Crystal  Symmetry  Case  Functional  Remark  Result
GaAl3N2Sb2  No. 156  -  r2SCAN+SOC  -  DOS near EF (about ±0.2 eV) 0.211 states/eV per atom
Sr2CuGe  R3m  -  PBEsol  -  cell volume per atom 31.6 Å^3/atom
CsIrS2  R3m  -  PBEsol  without LO-TO splitting  maximum zone-center phonon frequency (no LO-TO splitting) 340 1/cm
Na4PdPtSe4  No. 8  -  WC  -  calculated energy band gap 0.58 eV
Ga2Al2In3P7  Imm2  -  r2SCAN+D4  doubtful: it includes the strain energy of another functional's geometry  ΔHf -0.50 eV per atom
Au4AgIn  No. 12  +0.8% uniaxial strain along [001]  SCAN  -  DOS near EF (about ±0.2 eV) 0.303 states/eV per atom
Ba2Zn2SiGe  No. 187  -  PET-MAD-S 1.6 (machine-learned potential)  -  softest optical mode frequency at q = 0 (negative if unstable) 69.01 1/cm
YTa3Al8  No. 160  -  MACE-MPA-0 (machine-learned potential)  -  elastic stiffness coefficient c44 81.99 GPa; VRH Poisson's ratio 0.275; longitudinal wave speed cL in a polycrystal 6.155 km s⁻¹; polycrystalline transverse sound velocity 3.427 km s⁻¹; θD^el 444.2 K
In3BN2P2  No. 115  -  LAK  -  ΔHf -0.09 eV per atom
SrNiZn2  R3m  on the lattice of SrNiCu2  LAK  -  DOS near EF (about ±0.2 eV) 0.497 states/eV per atom; average Fermi velocity 5.770 10⁵ m/s
Sr2Se3S3  P1  -  PET-MAD-S 1.6 (machine-learned potential)  -  ΔHf -1.19 eV per atom
pyrite-type GeN2  -  -  PET-OMAD-S (machine-learned potential)  -  G_Hill 232.1 GPa; E_VRH 522.1 GPa; elastic stiffness coefficient c11 501.0 GPa; elastic stiffness coefficient c12 97.26 GPa; elastic stiffness coefficient c44 254.7 GPa; VRH Poisson's ratio 0.125
Ge3SSe2  C2/c  -  r2SCAN  -  ΔHf -0.14 eV per atom
YAsO2F2  P-4m2  -  HSE06  -  calculated lowest direct bandgap 3.590 eV; median photon energy of the optical transitions 7.771 eV
La2ZrInO  No. 123  -  HSE06  doubtful: it includes the strain energy of another functional's geometry  ΔHf -1.32 eV per atom
Ru2PtAl3  No. 65  at 3 GPa  HSE03  without LO-TO splitting  maximum zone-center phonon frequency (no LO-TO splitting) 362 1/cm
ZrTiNi4Si4  No. 65  -  HSE06  -  ΔHf -0.76 eV per atom
MnCoGa  No. 107  -  HSE06  -  net magnetization 1.81 μB/atom
InSnF5  No. 71  -0.75% biaxial strain in the (001) plane  PBEsol  -  softest optical mode frequency at q = 0 (negative if unstable) 17.55 1/cm; ε∞ (isotropic average) 2.874; polarization-averaged long-wavelength refractive index 1.695
half-Heusler ZrCoSb  No. 216  -  optB88-vdW  -  cell volume per atom 18.9 Å^3/atom
NbRh2  No. 194  -  HSE06  -  softest optical mode frequency at q = 0 (negative if unstable) -50.42 1/cm
ZnAl2SeS3  No. 8  -  PBEsol  -  ΔHf -0.96 eV per atom
CaCdBr2  No. 166  -  WC  -  directionally averaged hole effective mass (harmonic mean) 0.634 mₑ; elastic stiffness coefficient c11 21.45 GPa; elastic stiffness coefficient c12 4.72 GPa; elastic stiffness coefficient c13 1.88 GPa; elastic stiffness coefficient c33 15.28 GPa
Ca2AuZn3  No. 166  -  PBEsol  -  softest optical mode frequency at q = 0 (negative if unstable) 79.41 1/cm; ρab (phonon-limited, 300 K) 13.96 uOhm cm; phonon contribution to the c-axis resistivity at 300 K 14.43 uOhm cm; electron-phonon interaction constant lambda 0.408; electron mean free path at 300 K 8.443 nm
Sr2Ag2Al  No. 71  -  rVV10  -  ΔHf -0.31 eV per atom
Sn2Ge3SeTe4  No. 160  -  r2SCAN+rVV10  -  softest optical mode frequency at q = 0 (negative if unstable) 34.05 1/cm
Ti2ZrC  No. 12  -  PBEsol  -  compression modulus 123 GPa
Cu2CaGeTe4  No. 121  -2.4% biaxial strain in the (100) plane, other dimensions held  PBEsol  -  strain energy 10.44 meV/atom; average in-plane stress (tensile positive) -2.463 GPa
RuRh2  No. 139  -  r2SCAN  -  crystal density 12.45 g cm⁻³; mean nearest-neighbor separation 2.656 Å; cell parameter a 2.679 Å; unit-cell edge length c 11.41 Å; ⟨d⟩ from the Rh site to its 12 NNs 2.692 Å
VS  Cm  on the lattice of NbS  HSE06  -  net magnetization 1.00 μB/atom
NbAu  P4/nmm  -  MS-B86bl  -  cell volume per atom 17.4 Å^3/atom
Mg2LaTaO6  No. 12  -  LDA  -  cell volume per atom 13.0 Å^3/atom